Computed values

At the GGA-PBEsol level, V2CGe [P6_3/mmc, #194] shows a volume of 12 Å³/atom.
According to DFT-LDA, rock-salt rubidium iodide has a hole mass (harmonic mean over directions) of 0.893 m_e.